Calculated properties

Ga3Sc2AlN6 (P31m), (10-10) surface, 9.9 Å film; PBE; ionization energy: 4.18 eV
ordered Ge0.5Si0.5O2(001) surface (P-421m, no. 113), 11.2 Å thick; PBE; ionization energy: 6.40 eV
AlGa2N3(11-20) surface (P3m1, no. 156), 8.0 Å thick; WC; ionization energy: 5.55 eV
SnGe2Se2Te(11-20) surface (P3m1, no. 156), 6.2 Å thick; PBE; ionization energy: 4.86 eV
BiSbSeTe2 (Pm, no. 6), sheet, 2L; HSE06@PBE (remark: doubtful); ionization energy: 4.96 eV
rock-salt lithium iodide(110) surface, 4.3 Å thick; r2SCAN+D3(BJ); ionization energy: 6.40 eV; vs measured: LiI (Fm-3m): ionisation energy 7.3 eV (photoemission threshold)
ordered InP0.5Sb0.5(11-20) surface (R3m, no. 160), 8.9 Å thick; PBEsol; ionization energy: 4.89 eV
hafnium silicon selenide(100) surface (P4/nmm, no. 129), 7.2 Å thick; HSEsol; ionization energy: 4.82 eV
TiO2 (Pnma), (010) surface, 9.4 Å film; PBE+rVV10L; ionization energy: 7.34 eV; vs measured: TiO2 (anatase, I41/amd): ionisation energy 7.3 eV (valence band maximum relative to vacuum)
Zn2BeS2Te(010) surface (Imm2, no. 44), 5.9 Å thick; PBEsol; ionization energy: 4.94 eV
Al3PAs2(100) surface (I-4m2, no. 119), 7.9 Å thick; r2SCAN; ionization energy: 5.74 eV
Si2P2O (Cmc21), (010) surface, 9.5 Å film; PBE0@PBE; ionization energy: 6.02 eV